Computed values

PET-MAD-S 1.6+D3(BJ) (machine-learned potential) run on PtSe₄Zr [C2/m, no. 12] finished: heat of formation = -0.98 eV atom⁻¹
HSE06 hybrid DFT run on magnesium orthosilicate (Mg₂SiO₄) [Cmc2₁, no. 36], substitutional Sn impurity at the Si site, sublattice concentration 1/6 finished: unit-cell edge length a = 2.808 Å, b lattice parameter = 9.501 Å, cell length c = 9.464 Å, average nearest-neighbor distance at the 6-coordinate dopant site = 2.035 Å, relative change in volume per atom = 4.328 %
r2SCAN meta-GGA run on AlBN₂ [P4̄m2, no. 115], neutral B-site vacancy, supercell size: 32 atoms (remark: doubtful: the cell, or its vacuum, may be too small for this result) finished: average outward relaxation of the first-neighbor shell around the defect = 0.418 Å, maximum host-atom displacement = 0.644 Å
HSE06 hybrid DFT run on Ca2LaCu [P4mm], neutral Cu-on-La antisite, 32-atom cell, from the pure elements (remark: doubtful: it includes the strain energy of another functional's geometry) finished: ΔE_f = 0.56 eV
r2SCAN meta-GGA run on barium thiosilicate (Ba₂SiS₄) [P2₁/m, no. 11] finished: CBM effective mass = 0.94 m₀
r²SCAN+rVV10 run on PtS₆Sn₂ [C2/m, no. 12], isolated sheet, 2 layers thick finished: CBM effective mass = 0.70 m₀
DFT-LDA run on GaIr₂Ta [I4/mmm, no. 139], (100) facet, 4.0 Å thick layer finished: work function = 5.13 eV
GGA-PBEsol run on L12 FePd3 [Pm-3m], Ru substituting for Pd, 1 in 24 finished: unit-cell edge length a = 3.822 Å, average nearest-neighbor distance at the 12-coordinate dopant site = 2.682 Å, relative change in volume per atom = -0.290 %
HSE06 hybrid DFT run on MgSe₃TeZn₃ [R3m, no. 160], (112̄0) facet, 10.3 Å thick layer finished: EA = 3.39 eV
r2SCAN meta-GGA run on IrRuScZr [F4̄3m, no. 216], (110) facet, 6.8 Å thick layer (remark: doubtful) finished: near-Fermi-level density of states (DOS, window half-width ≈ 0.2 eV) = 0.754 states/eV per atom
GGA-PBEsol run on Al₄CuRuW₂ [Pmm2, no. 25], neutral antisite Cu on the W sublattice (12-fold site), 32-atom supercell, elemental reference states finished: ΔE_f = -0.25 eV
SG4 run on As₃In₅NSb [R3m, no. 160], (112̄0) facet, 8.4 Å thick layer finished: IP = 4.78 eV
MS1 run on Se₁₀Sn₃Ti₂ [C2/m, no. 12], isolated sheet, 2 layers thick finished: work function = 5.92 eV
EAM (force field) run on CuTa₂W [P4/mmm, no. 123] (remark: doubtful: it relaxed to a cell whose proportions differ from the given one's by over 8%) finished: average volume per atom = 15.9 A^3/atom
BEEF-vdW run on Br₄CdMn [R3̄m, no. 166], substitutional Ga impurity at the Mn site, sublattice concentration 1/4 (remark: doubtful: the moment doesn't fit the electron count, so bands are partly filled on this k-mesh) finished: calculated largest E_g near the Fermi energy = 0.865 eV, calculated E_gap (HOMO-LUMO) = 0.000 eV
GGA-PBEsol run on Bi₂CaNbO₈ [Cmmm, no. 65], (010) facet, 3.6 Å thick layer finished: work function = 5.57 eV
HSE06 hybrid DFT run on CHf₄N₄Ti [I4/m, no. 87], substitutional As impurity at the N site, sublattice concentration 1/16 finished: near-Fermi-level density of states (DOS, window half-width ≈ 0.4 eV) = 0.260 states/eV per atom
r2SCAN meta-GGA run on magnesium ditelluride (MgTe₂) [Pnnm, no. 58] finished: calculated E_gap = 1.05 eV
HSE06 hybrid DFT run on ordered CdS₀.₆Te₀.₄ [R3m, no. 160], substitutional Cl impurity at the S site (site 2 of 3), sublattice concentration 1/12 (remark: doubtful) finished: substitutional energy = 0.50 eV
HSE06 hybrid DFT run on Pb₄S₅Sn [I4/m, no. 87], (110) facet, 19.7 Å thick layer finished: IP = 4.25 eV
DFT-LDA run on Co₂La₂Mg [Immm, no. 71], (010) facet, 11.4 Å thick layer finished: work function = 3.54 eV
DFT-LDA run on YAuBi2 [P4/mmm], neutral Y vacancy, 32-atom cell, from the pure elements (remark: doubtful: it includes the strain energy of another functional's geometry) finished: ΔE_f = 2.36 eV
HSE06 hybrid DFT run on F₆MgRa₂ [I4/mmm, no. 139], (100) facet, 4.1 Å thick layer finished: calculated E_gap = 7.86 eV
HSE06 hybrid DFT run on Ge₂PtTi₆ [P6̄2m, no. 189] finished: heat of formation = -0.67 eV atom⁻¹
r²SCAN+D3(BJ) run on IO₂ [P2₁/c, no. 14], neutral I-site vacancy (4-fold site), 24-site supercell, μ_O at the O-rich limit (remark: doubtful) finished: ΔE_f = 0.92 eV
SOGGA11 run on C₄NNb₅ [R3̄m, no. 166], substitutional Se impurity at the N site, sublattice concentration 1/4 finished: near-Fermi-level density of states (DOS, window half-width ≈ 0.4 eV) = 0.376 states/eV per atom
HSE06 hybrid DFT run on AgAlCd₂Se₄ [I4̄2m, no. 121] finished: calculated E_gap = 1.81 eV
r2SCAN meta-GGA run on Ge₂Pd₇Sn [I4/mmm, no. 139] finished: average volume per atom = 16.2 A^3/atom
r2SCAN meta-GGA run on As₅GaIn₇P₃ [P1, no. 1], neutral As-site vacancy (site 3 of 5), 32-atom supercell, elemental reference states finished: ΔE_f = 2.83 eV
HSE06 hybrid DFT run on L12 YPd3 [Pm-3m], neutral Pd vacancy, 32-atom cell finished: near-Fermi-level density of states (DOS, window half-width ≈ 0.4 eV) = 0.267 states/eV per atom
r2SCAN meta-GGA run on Ag₅Pt [P6̄2m, no. 189], (101̄0) facet, 12.8 Å thick layer finished: near-Fermi-level density of states (DOS, window half-width ≈ 0.2 eV) = 0.276 states/eV per atom
DFT-LDA run on RuTa₈ [I4/mmm, no. 139] finished: calculated E_gap = 0.00 eV